## CsScSn$_{2}$F$_{8}$ (P$\bar{1}$)
DFT-r2SCAN results
m* of holes at 3° from the c-axis: 0.97 m0
hole mass m$_{h}$ at 11 degrees from [110]: 2.7 m0
hole mass m$_{h}$ at 14 degrees from [1$\bar{1}$0]: 4.4 m0

## C$_{16}$H$_{22}$N$_{8}$O (C2)
r2SCAN+rVV10 results
C 2p PDOS per atom integrated over occupied states: 2.7
VBM-referenced center of mass of the occupied C 2p partial DOS: -5.29 eV
H 1s PDOS per atom integrated over occupied states: 0.6
VBM-referenced center of mass of the occupied H 1s partial DOS: -6.04 eV
O 2p PDOS per atom integrated over occupied states: 5.1
VBM-referenced center of mass of the occupied O 2p partial DOS: -4.04 eV

## Mg$_{3}$CuAg$_{2}$ (P4/mmm)
DFT-r2SCAN results
resistivity–mean free path product along the worst axis: 10.2 ×10⁻¹⁶ Ω m²

## 3R-MoSe$_{2}$
r2SCAN+rVV10 results
mean Bader atomic volume of molybdenum: 13.8 Å³
mean Bader atomic volume of selenium: 24.1 Å³

## C$_{3}$H$_{6}$N$_{8}$Na$_{2}$O$_{4}$ (P$\bar{1}$)
r2SCAN+rVV10 results
energy above hull (E$_{hull}$): 222 meV atom⁻¹
E$_{coh}$ per atom: 4.41 eV atom⁻¹
density: 1.86 g/cm³

## Sr$_{2}$Pt$_{3}$ZnGe$_{4}$ (P$\bar{4}$m2)
DFT-r2SCAN results
real relative permittivity (n² − k²) at 633 nm: -6.3
optical dielectric constant (imaginary part, 633 nm): 14

## La$_{2}$ScS$_{3}$ (P$\bar{3}$m1)
DFT-r2SCAN results
La 5d PDOS per atom integrated over occupied states: 2.1
La 4f PDOS per atom integrated over occupied states: 0.2
band center ε_4f − E$_{F}$ of occupied La states: -2.46 eV
Sc 3d PDOS per atom integrated over occupied states: 1.8
band center ε_3d − E$_{F}$ of occupied Sc states: -3.33 eV
S 3p PDOS per atom integrated over occupied states: 4.6

## LiPbPuBr6 (P-31c)
r2SCAN+rVV10 results
net magnetic moment μ: 0.56 μ_B/atom

## Fe$_{3}$Rh$_{12}$Ga (P4/mmm)
DFT-r2SCAN results
shortest Fe–Rh distance: 2.63 angstrom
closest Rh–Rh contact distance: 2.66 angstrom
shortest Rh–Ga distance: 2.68 angstrom

## SrAlH5 (Pbcm)
DFT-r2SCAN results
B/G: 1.73
speed of sound (longitudinal): 5.39 km/s
shear sound velocity: 3.08 km/s
mean sound speed: 3.42 km/s
Debye temperature: 467 K
amorphous limit of the lattice thermal conductivity: 1.4 W m⁻¹ K⁻¹

## MnSn$_{2}$O$_{6}$ (P4$_{2}$/mnm)
r2SCAN+U results
shortest Mn–O distance: 1.91 angstrom
shortest Sn–O distance: 2.05 angstrom

## SrMgIrGe$_{2}$ (I$\bar{4}$m2)
DFT-r2SCAN results
unscreened Drude plasma energy: 3.94 eV
minimum Drude plasma frequency over polarization directions: 3.79 eV
lowest bulk plasmon energy: 14.72 eV
solar absorptance at zero transmittance: 48 %
visible light transmittance of a 10 nm film: 32 %
hyperbolic spectral bandwidth Δ(ħω): 0.00 eV

## Na$_{2}$BiInTe$_{4}$ (P2/m)
r2SCAN+rVV10 results
average Na Bader charge: 0.84 e
average Bi Bader charge: 0.88 e
average In Bader charge: 0.98 e
average Te Bader charge: -0.89 e

## Sr$_{11}$LaFe$_{6}$Mo$_{6}$O$_{36}$ (P1)
r2SCAN+U results
single-crystal elastic constant C24: -8.8 GPa
single-crystal elastic constant C25: 4.3 GPa
single-crystal elastic constant C26: -2.5 GPa
single-crystal elastic constant C34: 10.1 GPa
single-crystal elastic constant C35: -17.8 GPa
single-crystal elastic constant C36: -17.1 GPa

## GdRu$_{2}$ (P6$_{3}$/mmc)
DFT-r2SCAN results
volume per atom: 17.9 Å³/atom

## Y$_{6}$As$_{3}$PS$_{2}$ (C2/m)
DFT-r2SCAN results
shortest Y–P distance: 2.81 angstrom
shortest Y–As distance: 2.84 angstrom
shortest Y–S distance: 2.85 angstrom

## MgCoPdO4 (Imma)
r2SCAN+U results
band-gap shift per unit pressure: -2.8 meV/GPa
calculated V(dE_g/dV): 0.46 eV
calculated derivative of the smallest direct gap with respect to ln V: 0.46 eV
volume dependence of the magnetic moment, ∂ln m/∂ln V: -0.06
bulk modulus (K): 160 GPa

## Sr3Fe3N5 (P-1)
DFT-r2SCAN results
hole mass m$_{h}$ at 20 degrees from [1$\bar{1}$$\bar{1}$]: 1.7 m0
hole mass m$_{h}$ at 14 degrees from [111]: 3.2 m0
hole mass m$_{h}$ at 20° off the b-axis: 3.9 m0

## NaTi$_{2}$Cl$_{7}$ (P2$_{1}$/m)
r2SCAN+U+rVV10 results
net magnetic moment μ: 0.00 μ_B/atom

## ordered NiRh$_{2}$Ga$_{0.5}$Al$_{0.5}$ (P4/mmm)
DFT-r2SCAN results
density: 10 g/cm³

## C13H9FO3 (P-1)
r2SCAN+rVV10 results
electron density-of-states effective mass: 4.7 m0
N$_{c}$ at room temperature: 2.5e+20 cm⁻³
energy of the next conduction band above the lowest one: 0.14 eV
hole effective mass: 5.8 m0
effective hole mass for density of states calculations: 6.3 m0
effective density of states in the valence band at room temperature: 4e+20 cm⁻³

## C10H9I3N2 (P-1)
r2SCAN+rVV10 results
C 2p PDOS per atom integrated over occupied states: 2.6
VBM-referenced center of mass of the occupied C 2p partial DOS: -5.66 eV
H 1s PDOS per atom integrated over occupied states: 0.6
VBM-referenced center of mass of the occupied H 1s partial DOS: -6.81 eV
N 2p PDOS per atom integrated over occupied states: 3.3
VBM-referenced center of mass of the occupied N 2p partial DOS: -5.77 eV

## Sr$_{4}$SbAt$_{5}$ (C2/m)
r2SCAN+rVV10 results
volume per atom: 45.4 Å³/atom

## NaPdPu$_{2}$S$_{4}$ (Cmcm)
DFT-r2SCAN results
resistivity–mean free path product along the worst axis: 290 ×10⁻¹⁶ Ω m²
transport spin polarization P$_{t}$: 92 %